Calculated properties

formula	space group	system	functional	remark	result
molybdenum silicide MoSi2	-	(3 3 -2) face, C11b structure, unreconstructed, vicinal to (110), lowest-energy step termination in PBEsol at midway chemical potentials, least-coordinated atom Si with 5 neighbours, 1 extra Si atom per period beyond the crystal and terraces	PBEsol	not checked against measurements	workfunction 4.3 eV
nickel silicide NiSi2	-	(5 9 7) face, fluorite-type, no reconstruction, stepped surface with (111) terraces ending in a full Si-Ni-Si layer, edge termination ranked second in stability by PBEsol at the midpoint of the chemical potential range, minimum coordination number 5 (on Si), 1 extra Si atom per period with respect to the crystal and its terraces	r²SCAN+rVV10 on rescaled PBEsol geometries	not checked against measurements	workfunction 4.8 eV
cubic W	Im-3m, cubic	(12 5 5) face, unreconstructed (211) vicinal	PBEsol	not checked against measurements	workfunction 4.3 eV
Ir	Fm-3m	cleavage through a sheet of Zr on Ir sites in the (111) plane, 3.91 Zr per nm² or 1 per 4 primitive cells of the plane, neutral cell, cut between atomic planes 2.22 Å apart, with Zr on the relaxed surface after cleaving	r²SCAN	-	workfunction (of the face with Zr) 4.7 eV